Calculated properties

CH<sub>8</sub>N<sub>4</sub>O<sub>4</sub>Te in P-1, biaxial ε<sub>∥</sub> = -2%, (100) plane by HSE06+D3(BJ) → calculated smallest direct gap 4.649 eV, hole mass (harmonic mean over directions) 2.666 m_e